vacuum-separated HfO2 (101) slab containing 5 cation planes and constructed from the tetragonal structure (space group P42/nmc), reference cell for hkl: 3.6 × 3.6 × 5.2 Å, adsorbate loading per face: 5 H2O per 45 Å²
functional: r2SCAN on r2SCAN+rVV10 geometries
remark: the same calculation in r2SCAN+rVV10 missed its lab check; the bare film is only metastable; it may have no barrier to the lower form; only metastable
average adsorption energy E_ads per H2O molecule, referenced to the clean slab (negative if favourable): -1.052 eV

amorphous Ga-Zn-O with Ga:Zn = 1:2, O atom (neighbours Zn at 1.88 Å (which has 4 O), Zn at 1.98 Å (2 O), Zn at 2.01 Å (4 O), Zn at 2.12 Å (4 O); 3.12 Å from the defect) at an O vacancy with one H 2.6 Å away (charge -1; as H on metal; the missing O was bonded to 4 Zn; the metals nearest to the vacant site are Zn at 1.5 Å, Zn at 1.6 Å, Zn at 1.8 Å, Zn at 2.1 Å and Zn at 3.5 Å)
functional: r2SCAN ΔSCF
remark: not checked against measurements; a learned potential made the glass; metals trap two of the electrons, and in HSE06 such forms are almost never as stable as charge +1; without the cell's charged background, about 0.2 eV higher per unit of positive charge
O 1s XPS binding energy shift vs. the mean over O atoms in the defect-free film: 0.12 eV

2H-molybdenum(IV) sulfide, O-on-S substitution (O_S), 2H polytype, at the measured lattice, charge 0, C3v symmetry, local vibrational mode: the highest of 3
functional: RPBE
ω_harm: 533 cm^-1

(101) surface of α-cristobalite SiO2 with a single-silanol density of 4.9 nm⁻², C atom (in C9H17N2O3Zr; bonded to 2 H, N and O) of the adsorbed product of the step O-Zr(C5H5)(NMe2)2* + O3 → O-Zr(C5H5)(NMe2)(NMeCH2-OOOH)* (earlier: ZrCp(NMe2)3 binds at O-H and loses NMe2 as HNMe2), 0.61 nm⁻² coverage
functional: r2SCAN+rVV10
remark: the product may have lower forms
shortest C–H bond length: 1.09 Å
distance from C to its farthest bonded H neighbor: 1.10 Å
perpendicular height above the outermost heavy atom of the adsorbate-free substrate: 2.7 Å

Rh (metallic rhodium) in Fm-3m, No. 225, [1-12] step on the (110) surface, obtained from the unreconstructed stepped (13 11 -1) surface with single-layer steps and 13.1 Å terraces
functional: LDA on rescaled PBEsol geometries
remark: the same calculation in r2SCAN+rVV10 missed its lab check; not converged with the slab's thickness or the k-mesh
step energy per repeat unit along the edge: 299 meV
step formation energy β per unit length: 65.1 meV/Å

isolated Pt adatom on Nb(110)
functional: r2SCAN+rVV10
remark: this method missed its lab check on barriers
E_a for hopping along the fast-diffusion direction: 0.558 eV

amorphous oxide with a metal composition of In:Ga:Zn = 2:1:3, Zn atom (bonded to 3 O and 1 H; to 4 O without the defect; 1.73 Å from the defect) at an O vacancy holding one H (charge -1; as H on metal; the missing O was bonded to 1 Ga and 3 Zn; nearest metals Ga at 1.8 Å, Zn at 1.9 Å, Zn at 2.5 Å, Zn at 2.9 Å and Zn at 3.3 Å)
functional: r2SCAN meta-GGA
remark: such values missed their lab check; a learned potential made the glass; it may ionize in a larger cell; metals trap two of the electrons, and in HSE06 such forms are almost never as stable as charge +1; the sign means little, as η is near 1
⁶⁷Zn NQCC (C_Q): -14.7 MHz
EFG asymmetry parameter η: 1

SiO2/4H-SiC(11-20) interface, O atom (bonded to 1 C at 1.34 Å and 1 Si at 1.73 Å with an angle of 117°; 1.4 Å from the defect's centre; 0.3 Å into the amorphous SiO2 from the interface) at a Si vacancy (charge +2; 0.7 Å into the 4H-SiC from the interface) in a stack
functional: HSE06 hybrid DFT
remark: one small model of the interface; includes a wider rearrangement of the stack; atoms move off their sites
ground-state IAO charge of O: -0.55 e

amorphous Ga-Zn oxide (Ga:Zn = 1:1), O atom (bonded to 1 Ga and 2 Zn; to 1 Ga and 3 Zn without the defect; 3.33 Å from the defect) at interstitial H (charge -1; as a hydroxyl; nearest metals Zn at 2.5 Å, Ga at 2.6 Å, Ga at 2.6 Å, Zn at 2.7 Å and Zn at 2.9 Å)
functional: r2SCAN meta-GGA
remark: not checked against measurements; a learned potential made the glass; metals trap two of the electrons; without the cell's charged background, about 0.2 eV higher per unit of positive charge; with the core hole its sign may differ
O 1s binding energy shift without final-state effects, relative to the O average in the defect-free film: -0.32 eV
initial-state O 1s core-level binding energy shift relative to the same atom in the defect-free structure: -0.63 eV

N substituting for O near the a-SiO2/a-InGaZnO4 interface, site in the amorphous SiO2 film, 0.3 Å off interface 1, bonds to 1 indium, 1 silicon and 1 zinc
functional: r2SCAN meta-GGA
remark: one site in one model; a nearby site is lower; a lower state of another sort isn't counted; includes a wider rearrangement of the stack; not converged with the cell's size; an unsure charge correction; its depth differs with its charge; the same calculation in HSE06 missed its lab check
defect effective U parameter centered on charge state +4: -0.99 eV
defect effective U parameter centered on charge state +3: 0.78 eV

thermal ALD cycle CoH(PF3)4 / purge / HCOOH / purge for Co on Co(0001), doses: 10 Pa for 2 s then 100 Pa for 10 s, with 5 s purges
functional: a mean-field microkinetic model on optB88-vdW//rev-vdW-DF2 (worse than guessing on published processes)
remark: this model missed its lab check; unlimited, CVD-like growth from an endless supply of gas, with solid Co2P favoured; the precursor alone deposits more if its residues can form a compound; not yet steady
net GPC (Co, 300 °C): 2.3 atoms/nm²
net GPC (Co, 400 °C): 3.1 atoms/nm²

insertion MoO2Br2(g) + SiHCl(g) → MoO2(SiHBrCl)Br(g)
functional: transition-state theory with Eckart tunneling on r2SCAN-D4//ωB97X-D3(BJ)
remark: the same calculation in ωB97M-V missed its lab check on rates; in ωB97M-V at 300 °C it's limited by collisions, so only an upper bound; overstated, as the saddle lies below the reactants; may be far slower at low pressure
log10 rate constant (cm3 molecule-1 s-1, 100 °C, high-P limit): -9.5
log10 rate constant (cm3 molecule-1 s-1, 200 °C, high-P limit): -9.5
log10 rate constant (cm3 molecule-1 s-1, 300 °C, high-P limit): -9.4
log10 rate constant (cm3 molecule-1 s-1, 400 °C, high-P limit): -9.4

C diffusion along the Σ3 (111)[1-10] symmetric tilt grain boundary in bcc Mo
functional: DFT (PBEsol)
remark: the same calculation in r2SCAN missed its lab check
activation enthalpy of diffusion in the [1-10] direction, including any defect formation enthalpy: 2.07 eV
activation enthalpy of diffusion in the [11-2] direction, including any defect formation enthalpy: 2.11 eV
activation energy difference relative to bulk diffusion, along the easiest direction: 0.74 eV
difference between grain-boundary and bulk activation energies plus segregation energy (lowest-barrier direction): -1.67 eV

periodic bulk crystal of MgF2 in P42/mnm, etch reaction MgF2(s) + iPrOH(g) → MgF(OiPr)(g) + HF(g)
functional: HSE06-D3(BJ)//r2SCAN+rVV10
remark: only r2SCAN+rVV10 has a lab check's verdict
ΔE_rxn per atom removed (overall reaction): 4.85 eV

(2×2) phase of fcc-site O on Ir(111) at 1/4 ML coverage, C atom (bonded to 3 H and C) of intact adsorbed EtCOOH, 0.98 nm⁻² coverage
functional: RPBE ΔSCF on r2SCAN+rVV10 geometries
remark: its lab check passed, but had no case like this; at best metastable, as a reacted form is lower; the hole is probably overscreened in this small cell
C 1s core-level binding energy (CLBE, Fermi-level reference, aligned to one measured peak): 284.95 eV

GaAs (gallium monoarsenide), C-As pair (C_As–As_Ga), ground-state structure at each charge state q
functional: HSE06 hybrid DFT
elastic dipole P at charge 0, with P_ij = P δ_ij (positive for expansion of the host): -9.7 eV

the reaction Ni(CH2CHCH2)2* → Ni(CH2CHCH2)(CH2CCH2)* + H* on Ni-terminated δ-Ni2Si(100) (axes b < a < c) precovered with 2.9 N(CH3)2 per nm², 1.05 nm² cell
functional: harmonic transition-state theory on RPBE//rev-vdW-DF2
remark: the layer rearranges into a higher form than its reference, and a lower one may exist; may be too fast, as any rise to the separated fragments isn't counted
log10(reaction probability per collision from the gas) at 300 °C, site blocking by the layer ignored: -20.9

AlAs (aluminium arsenide) in F-43m, No. 216, As-core 30° Shockley partial with As on the Al site,, Burgers vector 1/6⟨112⟩, line along ⟨110⟩, glide plane (111), core structure: glide set, with its core atoms paired along the line, one defect per 16.1 Å of line
functional: HSE06 on r2SCAN geometries
remark: not checked against measurements
lowest-formation-energy charge state in the dislocation core, E_F at midgap: 0.00 e
ground-state charge of the defect in bulk material away from the dislocation, E_F at the middle of the band gap: 1 e
Fermi level above the bulk VBM at which the defect at the core changes between charge states 0 and -2: 1.30 eV
+2/+1 charge-state transition energy in the bulk crystal, away from the dislocation, referenced to the bulk valence band edge: 0.69 eV
+1/0 charge-state transition energy in the bulk crystal, away from the dislocation, referenced to the bulk valence band edge: 1.13 eV

Re(C7H15O2)O3 in the solid state, C7H15O2 being SMILES COC(C)(C)C(C)(C)[O-], molecular lattice, primitive orthorhombic, sp. gr. Pbca, Z = 8
functional: rev-vdW-DF2
ρ: 2.390 g cm⁻³
smallest of the lattice parameters a, b and c: 8.231 Å
second-longest unit-cell edge: 10.843 Å
length of the longest crystallographic axis: 22.755 Å

first-formed intermediate in the aqueous reaction of HF with the SiGe model cluster Ge(SiH3)(OH)2-SiH3 that cleaves the germanium–silicon bond, 6 further explicit waters, etchant at 1 mol/L, associative path; at this point: adduct
functional: ωB97M-V/SMD//B3LYP-D4
Ge-Si Wiberg bond order (bond to the leaving group): 0.95
IAO charge on the central Ge atom: 0.85 e
IAO partial charge of the leaving silicon atom: 0.43 e
Wiberg bond index (WBI) for the new Ge-F bond: 0.17

reaction Ti(NH3)CpCl* → Ti(HCl)(NH2)(Cp)* on N/Ti-terminated TiN(100)
functional: harmonic transition-state theory on optB88-vdW//rev-vdW-DF2
remark: the same calculation in rev-vdW-DF2 missed its lab check on barriers; the path's real top is probably higher; probably too high; only an estimate, as no saddle converged
decadic logarithm of the forward rate coefficient in s⁻¹ at 200 °C: -17.4
decadic logarithm of the forward rate coefficient in s⁻¹ at 300 °C: -12.1
decadic logarithm of the forward rate coefficient in s⁻¹ at 400 °C: -8.5

amorphous In2O3, In atom (bonded to 6 O; 3.11 Å from the defect) at interstitial H (charge -1; as a hydroxyl; nearest metals In at 2.3 Å, In at 2.6 Å, In at 2.7 Å, In at 2.9 Å and In at 3.0 Å)
functional: LAK on r2SCAN geometries
remark: such values missed their lab check, which had only other elements; a learned potential made the glass; metals trap two of the electrons, and in HSE06 such forms are almost never as stable as charge +1; includes a lasting rearrangement of the glass
¹¹⁵In quadrupole coupling C_Q (eQV_zz/h): 153 MHz

Ir atom dissolved interstitially in amorphous Al2SiO5, Fermi level in the centre of the gap
functional: r2SCAN meta-GGA
remark: not checked against measurements; a learned potential made the glass
ground-state charge state: 0.00 e

hydroxylated rutile SnO2(110) at terminal and bridging OH coverages of 4.7 and 4.7 per nm², reaction OH* + AcOH → OAc* + H2O (surface group's replacement), lateral cell area of 1.29 nm²
functional: transition-state theory on rev-vdW-DF2//r2SCAN+rVV10
remark: not checked against measurements; sensitive to the slab's thickness
log10 of the gas-surface reaction rate in s⁻¹ per free site at a reactant gas pressure of 1 Torr and 100 °C: -4.2
log10 of the gas-surface reaction rate in s⁻¹ per free site at a reactant gas pressure of 1 Torr and 200 °C: -3.4
log10 of the gas-surface reaction rate in s⁻¹ per free site at a reactant gas pressure of 1 Torr and 300 °C: -2.9
log10 of the gas-surface reaction rate in s⁻¹ per free site at a reactant gas pressure of 1 Torr and 400 °C: -2.5
log10 k (s⁻¹) for barrier crossing from the adsorbed state, 100 °C: -0.4
log10 k (s⁻¹) for barrier crossing from the adsorbed state, 200 °C: 2.1